DFT results

K4 La3 O8 Pu1 (R$\bar{3}$m)
functional: r2SCAN
effective hole mass parallel to the ab plane: 44 m_e

C1 Li1 N2 Rb1 (P2/c)
functional: r2SCAN
m$_h$* (∥ b): 0.66 m_e
valence-band hole effective mass at an angle of 5° to c: 4.2 m_e
m$_h$* (5° from a*): 28 m_e

C$_{12}$H$_8$CdN$_4$O$_2$ (P2$_1$/c)
functional: r2SCAN+rVV10
hole mass 11° off [101]: 3.0 m_e
m$_h$* (∥ b): 4.6 m_e
hole mass 25° off [10$\bar{1}$]: 7.6 m_e

LiTlCdO3 (P21/m)
functional: r2SCAN
hole mass 15° off [101]: 1.1 m_e
m$_h$* (∥ b): 1.9 m_e
effective mass of holes in the [10$\bar{1}$] direction: 2.6 m_e

Ca2 Cl7 Cs2 In1 (I4/mmm)
functional: r2SCAN+rVV10
effective hole mass parallel to the ab plane: 1.6 m_e

N8 Si5 Sr2 (Pmn2$_1$)
functional: r2SCAN
hole effective mass along [100]: 0.95 m_e
m$_h$* (∥ b): 2.4 m_e
c-axis hole effective mass: 5.1 m_e

Cr1 Np2 S6 Tl3 (C2/m)
functional: r2SCAN
hole effective mass along [100]: 1.7 m_e
m$_h$* (∥ b): 6.9 m_e

Cd(NO$_3$)$_2$·4H$_2$O (Fdd2)
functional: r2SCAN+rVV10
m$_h$* (∥ b): 18 m_e
hole effective mass along [100]: 20 m_e

F6 K2 Na1 Pd1 (I4/mmm)
functional: r2SCAN
effective hole mass parallel to the ab plane: 33 m_e
c-axis hole effective mass: 6.0 m_e

Ba1 Na2 O5 Os1 (Immm)
functional: r2SCAN
hole effective mass along [100]: 3.0 m_e
m$_h$* (∥ b): 6.0 m_e
c-axis hole effective mass: 8.7 m_e

Cs2 I6 O18 Ti1 (R$\bar{3}$)
functional: r2SCAN
effective hole mass parallel to the ab plane: 5.7 m_e
c-axis hole effective mass: 3.6 m_e

Al1 S3 Si1 (P$\bar{3}$1m)
functional: r2SCAN+rVV10
effective hole mass parallel to the ab plane: 2.2 m_e
c-axis hole effective mass: 1.1 m_e